First-principles data

| Crystal | Space group | Case | Functional | Remark | Result |
|---|---|---|---|---|---|
| Zn-segregated W(001)/TiN(001) coincidence interface | - | substituting on the most compressed W site, one solute atom per 0.80 nm², matched at 8:9 surface cells, rotated by 45°, TiN strained by -0.2% and -0.2% | DFT-r2SCAN | not checked against measurements; an idealized interface, with no sites tried inside the TiN | ΔE_seg (bulk W substitutional reference, negative = exothermic segregation) -1.60 eV |
| bare TiN(100) | - | C atom (bonded to 2 H and 2 C) of intact adsorbed Si(nPr)(OMe)3, coverage 0.56 per nm² | r2SCAN on r2SCAN+rVV10 geometries | - | Bader effective charge of carbon in the ground state 0.02 e |
| amorphous In-Ga-Zn-O (In:Ga:Zn = 1:3:2) | - | Ga atom (bonded to 4 O; 3.37 Å from the defect) at an O vacancy with one H 3.9 Å away (charge -1; as H on metal; the missing O was bonded to 1 Ga and 3 Zn; the metals nearest to the vacant site are Ga at 1.6 Å, Zn at 1.6 Å, Ga at 2.0 Å, Ga at 3.2 Å and Ga at 3.3 Å) | DFT-r2SCAN | such values missed their lab check; a learned potential made the glass; it may ionize in a larger cell; metals trap two of the electrons, and in HSE06 such forms are almost never as stable as charge +1 | nuclear quadrupole coupling constant C_Q of ⁷¹Ga -11.7 MHz; electric-field-gradient (EFG) asymmetry η 0.58 |
| adlayer of hfac on Ir(100) | - | 1.86 nm² cell, hfac: hexafluoroacetylacetonate | RPBE//rev-vdW-DF2 | not checked against measurements | average formation energy per adsorbate at a coverage of 0.5 nm⁻², relative to gas-phase H2O, CH4, HF and H2 11.25 eV; average formation energy per adsorbate at a coverage of 1.1 nm⁻², relative to gas-phase H2O, CH4, HF and H2 11.27 eV; average formation energy per adsorbate at a coverage of 1.6 nm⁻², relative to gas-phase H2O, CH4, HF and H2 11.35 eV; average formation energy per adsorbate at a coverage of 2.1 nm⁻², relative to gas-phase H2O, CH4, HF and H2 11.73 eV; average formation energy per adsorbate at a coverage of 2.7 nm⁻², relative to gas-phase H2O, CH4, HF and H2 12.10 eV |
| a-In-Ga-Zn-O (In:Ga:Zn = 1:1:4) containing an H_i defect | - | structure 1, 156 atoms per cell | r2SCAN + transition-state theory | a learned potential made the glass; the activation energy is too high, to judge by measurements | log10 of the Arrhenius prefactor of the diffusivity in cm²/s for charge +1 between 100 and 400 °C -1.6 |
| gas-phase conversion of GeH2(NH2)2 to GeH(NH2)3 via protonolysis by NH3 with release of H2 | - | - | CCSD(T)//ωB97X-D3(BJ) | the same calculation in ωB97M-V missed its lab check on activation energies; its basis overbinds saddles with such heavy atoms, so the barrier is probably too low | enthalpy barrier at 298 K with respect to the free reactants on the singlet potential energy surface 164.4 kJ mol⁻¹ |
| HfZrO4 | Pc | Fe on Hf's site, polar orthorhombic phase, Hf and Zr in alternate (001) planes, charge +1, spin 5/2, about C1 symmetry | r2SCAN on HSE06 geometries | a lower, rearranged state exists | summed spin population Σρ(Fe) 3.48 electrons; summed spin population Σρ(Hf) 0.00 electrons; summed spin population Σρ(O) 1.50 electrons; summed spin population Σρ(Zr) 0.01 electrons |
| zb-Zn0.67Mg0.33O:Sr with Sr on 16.7% of cation sites | - | zero stress, one Zn24Mg16Sr8O48 special quasirandom structure (SQS) | r2SCAN+rVV10 | - | effective coordination number of O 3.6; average length of bonds to O 1.995 Å |
| NH2 adsorbed on β-Si3N4(10-10) with 4.5 NH2 and 4.5 NH per nm² | - | coverage 0.76 per nm², intact | r2SCAN+rVV10 | - | r_min(H···N), hydrogen bond N–H···N with adsorbate as H donor 2.11 Å; largest change in N-H bond length on adsorption 0.010 Å |
| interstitial O near the SiO2 interfaces with the +c and −c polar faces of 4H-SiC (interface model 3) | - | 1.0 Å into a-SiO2 from interface 1 (Si-face 4H-SiC(0001)/SiO2), coordinated by 2 Si in charge state 0, by 2 Si in charge state -2 | DFT-r2SCAN | one site in one model; a metastable level in HSE06; its rebonding leaves an atom further out short of a bond; the defect moves or rebonds away from this site; the same calculation in HSE06 missed its lab check | thermodynamic transition level ε(-1/-2) relative to the 4H-SiC valence band maximum 2.60 eV |
| vacuum-separated ZrO2 (100) slab containing 6 cation planes and constructed from the antipolar orthorhombic structure (space group Pbca) | - | indexing cell: 10.1 × 5.3 × 5.1 Å, surface substitution: 3 O by 2 N, substitutions per face: 1 per 27 Å² cell | LDA on r2SCAN+rVV10 geometries | not checked against measurements; the bare film is only metastable | total energy change from the clean film per replacement of 3 O by 2 N, with NH3 uptake and H2O release (exothermic if negative) 4.756 eV |
| clean As-terminated Si(001)-(2×1) | - | reaction Bi (adatom) + As (top layer) → Bi (top layer) + As (adatom) (incorporation of an adatom), lateral cell area of 2.36 nm² | ωB97M-V//r2SCAN+rVV10 | not checked against measurements | energy change on incorporation (negative if favorable) 0.64 eV |
| the reaction SiH2I2* → SiHI2* + H* on Si-terminated IrSi(011) (axes b < a < c) precovered with 8.9 Cl per nm² | - | 1.57 nm² cell | RPBE//rev-vdW-DF2 | not checked against measurements; it may split as it lands | reaction energy at infinite separation of the adsorbed species 0.41 eV |
| uncovered (111) face of rhodium | - | N atom (bonded to O and Co) of intact adsorbed Co(CO)3(NO), surface concentration Γ = 1.01 nm⁻² | RPBE ΔSCF on r2SCAN+rVV10 geometries | not checked against measurements; at best metastable, as a reacted form is lower | N 1s CLS with the bare substrate's work function added, vs. gaseous Co(CO)3(NO) (N site bonded to O and Co) -3.01 eV |
| crystalline GaAlAs2 (P-4m2) with 3.4×10²⁰ cm⁻³ of Cd impurities at 3.12% Al-site occupancy | - | chemically ordered alloy, periodic neutral impurities, r2SCAN lattice of the undoped host, spin-orbit coupling neglected | LAK on r2SCAN geometries | the same calculation in HSE06 missed its lab check | rigid-band c-axis hole optical mass of the dopant-free host at the same carrier concentration 0.482 m0; optical effective mass perpendicular to the c axis of the undoped host in the rigid-band approximation at the same hole concentration 0.484 m0 |
| Ba4Ti3O10 (Ruddlesden-Popper) | - | (001)-oriented film under -2% biaxial strain, space group Fmm2 (No. 42) | DFT-PBEsol | not checked against measurements | lowest zone-centre optical mode frequency (34-atom cell, LO–TO splitting neglected) 43 cm-1; max. optical phonon freq. at Γ (34-atom cell, no NAC) 769 cm-1 |
| alpha-molybdenum(IV) telluride | - | substitutional calcium on the molybdenum site | DFT-HSE06 | - | max. stable charge state q 0.00 e |
| surface site with coordination number 5 on α-AlF3(01-12) | - | reaction Al(OiPr)2* + F* + iPrOH(g) → Al(OiPr)3* + HF(g) at a top Al atom (originally bonded to 5 F), A = 1.92 nm² per surface cell | rev-vdW-DF2//r2SCAN+rVV10 | not checked against measurements; a state may be metastable | ΔE_rxn for the ligand-uptake step 0.72 eV |
| cobalt metal (Co) | #225 | foreign Si atom on the (111) crystal face, vicinal (332) face without reconstruction, 11.3 Å terraces separated by close-packed B ledges (triangular microfacets), one Si solute per 7.3 Å of ledge, replacing an outermost-layer Co atom at the foot of the ledge | DFT-PBEsol | - | Si magnetic moment 0.1 μB |
| substrate-free HfO2 film with a thickness of 6 cation layers, cut parallel to the (001) plane of the polar Pca21 crystal | - | [001] polar axis, two-sided H2O adsorption, 2 per side per 26 Å² cell, sides defined by the as-cut polarization | r2SCAN+rVV10 | not checked against measurements; the film left that phase as it relaxed, and what it became depends on the search | average bond length of 3-fold coordinated O at the positive polar surface 2.08 Å; average Bader charge on O atoms bonded to 3 cations at the positively polarized surface -1.29 e |
| bare (110) facet of IrO2 | - | etch step *Ir + *OH + HF(g) → *Ir-F + H2O(g) (HF turning OH into H2O; once the site has reacted with 1 HF), A = 1.20 nm² per surface cell | RPBE//r2SCAN+rVV10 | not checked against measurements; a better way to the gas may need less; a structure isn't fully relaxed; its electronic state is in doubt; other bonds change too | desorption energy (E_des) of the gas-phase product 1.53 eV |
| uncovered (111) face of nickel | - | N atom (in NH2; bonded to 2 H, and to 2 Ni of the surface; one of 2 alike) of the adsorbed product of the step N2H4 → NH2* + NH2* (N2H4 dissociates at its N-N bond), surface concentration Γ = 1.20 nm⁻² | RPBE ΔSCF on r2SCAN+rVV10 geometries | not checked against measurements; the product may have lower forms | work-function-corrected N 1s BE shift (adsorbate-free surface Φ added) relative to N bonded to 2 H and N in gas-phase N2H4 -3.14 eV |
| AlH(CH3)2 on Al/Ir-terminated IrAl(110) in the presence of preadsorbed chlorine (7.8 × 10¹⁴ atoms/cm²) | - | lateral cell area: 1.02 nm² | optB88-vdW//rev-vdW-DF2 | the same calculation in rev-vdW-DF2 missed its lab check on clean surfaces; an adsorbed state may be short-lived; it may split as it lands | adsorption energy E_ads (negative = bound) -1.76 eV |
| gas-phase DEA channel Nb(SH)5 + e⁻ → Nb(SH)4 + SH⁻ | - | - | CCSD(T)//ωB97X-D3(BJ) | not checked against measurements | thermochemical threshold at 0 K -0.17 eV |
| amorphous In-Ga oxide (In:Ga = 1:1) | - | O atom (neighbours Ga at 1.86 Å (which has 4 O), Ga at 1.95 Å (4 O), In at 2.06 Å (6 O); 2.61 Å from the defect) at an O vacancy holding two H (charge 0; as two H on metals; the missing O was bonded to 2 In and 1 Ga; nearest metals Ga at 1.7 Å, In at 2.2 Å, In at 2.2 Å, In at 3.6 Å and Ga at 3.7 Å) | DFT-r2SCAN | such values missed their lab check; a learned potential made the glass | oxygen-17 quadrupolar coupling C_Q 5.96 MHz; electric-field-gradient (EFG) asymmetry η 0.15 |
| a-InGaO (In:Ga = 2:1) | - | O atom (bonded to 4 In; 3.11 Å from the defect) at interstitial H (charge -1; as H on metal; nearest metals In at 1.8 Å, Ga at 2.5 Å, Ga at 2.8 Å, Ga at 2.9 Å and Ga at 3.0 Å) | DFT-r2SCAN | such values missed their lab check; a learned potential made the glass; usually not the lowest form at this charge; includes a lasting rearrangement of the glass | oxygen-17 quadrupolar coupling C_Q 1.58 MHz; electric-field-gradient (EFG) asymmetry η 0.53 |
| HfAl | #63 | nitrogen in an interstitial position complexed with a missing aluminum atom, in a hole beside the vacant site | RPBE | not checked against measurements | formation energy relative to that of off-center N on Al's site -0.37 eV |
| tantalum metal (Ta) | #229 | random substitution of tantalum by indium, 12.0 for every 100 atomic sites of the perfect crystal | DFT-PBEsol | - | mass density 16.0 g cm⁻³; volume change relative to the perfect crystal with the same number of lattice sites (uncertainty at least 0.5 percentage points) 2.3 % |
| amorphous In-Ga-Zn-O (In:Ga:Zn = 2:3:1) | - | O atom (bonded to 1 In and 2 Ga; 3.07 Å from the defect) at an O vacancy with one H 3.9 Å away (charge -1; as H on metal; the missing O was bonded to 1 In, 2 Ga and 1 Zn; the metals nearest to the vacant site are Zn at 1.5 Å, Ga at 1.8 Å, Ga at 2.1 Å, Zn at 2.6 Å and In at 3.6 Å) | HSE06 on r2SCAN geometries | such values missed their lab check; a learned potential made the glass; metals trap two of the electrons, and in HSE06 such forms are almost never as stable as charge +1 | oxygen-17 quadrupolar coupling C_Q 5.55 MHz |
| a-InZnO (In:Zn = 1:3) | - | O atom (bonded to 4 Zn at 1.96 to 2.05 Å), melt-quench model no. 5, without defects | DFT-r2SCAN | such values missed their lab check; a learned potential made the glass | oxygen-17 quadrupolar coupling C_Q -1.50 MHz; electric-field-gradient (EFG) asymmetry η 0.79 |
| diffusion of the N vacancy along the Σ5 (310)[001] symmetric tilt grain boundary in rock-salt ZrN | - | - | DFT-r2SCAN | not checked against measurements; the host has moments that may be an artifact | migration energy along [001] 2.11 eV; migration energy along [1-30] 2.42 eV; lowest-direction migration energy relative to bulk -1.39 eV; migration barrier in the easiest direction minus the bulk's, plus the segregation energy -1.70 eV |
| magnesia (MgO) | - | substitutional titanium on the magnesium site complexed with hydrogen in an interstitial position, charge 0, C3v symmetry, local vibrational mode: the 2nd highest of 2, 2-fold degenerate | DFT-r2SCAN | - | proportion of the vibrational mode's kinetic energy localised on the hydrogen of the defect 0.96 |